According to PET-OMat-S (machine-learned potential), the (010) surface of NiCu2 (Immm) (10.6 Å film) has a surface energy of 1.91 J/m².

According to r2SCAN+D3(BJ), the (100) surface of SiC (C2/m) (5.0 Å film) has a surface energy of 2.14 J/m². As measured, SiC (hexagonal, P63mc) has a mean surface energy of 3 J/m².

At the GGA-PBEsol level, an orthorhombic Cu$_2$GeSe$_3$(100) slab (Imm2) (6.0 Å slab) shows a surface energy of 0.39 J/m².

At the GGA-PBE level, a Sn$_2$Ge$_4$Se$_3$Te$_3$(010) slab (Cm) (12.5 Å slab) (remark: doubtful: it includes the strain energy of another functional's geometry) shows a surface energy of 0.17 J/m².

At the MACE-MPA-0 (machine-learned potential) level, a Cr(001) slab (Im$\bar{3}$m) (8.5 Å slab) shows a surface energy of 3.43 J/m². In experiments on Cr (bcc, Im-3m), the mean surface energy is 2.2 J/m².

At the GGA-PBEsol level, the (110) surface of L10 TiGa (P4/mmm) (3.9 Å film) shows a surface energy of 1.72 J/m².

According to GGA-PBE, the (100) surface of Mn2GaSi (Pmn21) (3.8 Å film) has a surface energy of 1.24 J/m².

According to r2SCAN+rVV10, a 6R-CaSi$_2$(11$\bar{2}$0) slab (R$\bar{3}$m) (3.9 Å slab) (remark: doubtful: it includes the strain energy of another functional's geometry) has a surface energy of 1.04 J/m².

At the PET-OMat-S (machine-learned potential) level, a Si$_4$C(100) slab (I$\bar{4}$m2) (7.0 Å slab) (remark: doubtful: the cells may differ in a second way, such as a distortion that only some of them made, so their differences needn't come from the stated change) shows a surface energy of 1.27 J/m².

According to bond-order (force field), an ordered Cd$_{0.5}$Zn$_{0.5}$Te(11$\bar{2}$0) slab (R3m) (9.0 Å slab) has a surface energy of 0.62 J/m².

At the GGA-PBEsol level, a LiC$_6$(10$\bar{1}$0) slab (P6/mmm) (14.9 Å slab) shows a surface energy of 4.12 J/m².

According to GGA-PBE, an In$_3$PAsSb(010) slab (Imm2) (4.4 Å slab) has a surface energy of 0.34 J/m².

According to MACE-MPA-0 (machine-learned potential), a CoFe$_2$Mn$_2$(010) slab (Cm) (3.6 Å slab) has a surface energy of 2.47 J/m².

According to SevenNet-l3i5 (machine-learned potential), an ordered Mg$_{0.5}$Zn$_{0.5}$Se(10$\bar{1}$0) slab (P6$_3$mc) (7.1 Å slab) has a surface energy of 0.44 J/m².

At the PET-OMat-S (machine-learned potential) level, an AlNi(001) slab (P2$_1$3) (6.9 Å slab) shows a surface energy of 1.84 J/m².

At the PET-MAD-S 1.6 (machine-learned potential) level, a TaZrC$_2$(110) slab (P4/mmm) (4.6 Å slab) shows a surface energy of 1.80 J/m².

At the WC level, the (110) surface of GeSiO4 (C2221) (15.0 Å film) (remark: doubtful: it includes the strain energy of another functional's geometry) shows a surface energy of 1.00 J/m².

At the GGA-PBEsol level, a Ga$_4$ZnNi(100) slab (C2/m) (10.0 Å slab) shows a surface energy of 0.95 J/m².

At the PET-MAD-S 1.6 (machine-learned potential) level, a Pb$_3$SeTe$_2$(11$\bar{2}$0) slab (P$\bar{3}$m1) (6.8 Å slab) shows a surface energy of 0.53 J/m².

At the GGA-PBE level, the (010) surface of PtPdGeSi (P21/m) (7.2 Å film) (remark: doubtful: it includes the strain energy of another functional's geometry) shows a surface energy of 1.24 J/m².

At the r²SCAN level, a NiAs-type BiPt(11$\bar{2}$0) slab (6.5 Å slab) (remark: doubtful: it includes the strain energy of another functional's geometry) shows a surface energy of 0.73 J/m².

According to PBE+D3(BJ), an ordered In$_{0.5}$Ga$_{0.5}$N(100) slab (Pmn2$_1$) (8.5 Å slab) (remark: doubtful: it includes the strain energy of another functional's geometry) has a surface energy of 1.56 J/m².

According to r²SCAN, a Cu$_2$Ag(11$\bar{2}$0) slab (P$\bar{3}$m1) (5.4 Å slab) has a surface energy of 1.29 J/m².

According to GGA-PBE, the (010) surface of TiSi (Cmmm) (10.5 Å film) has a surface energy of 1.15 J/m².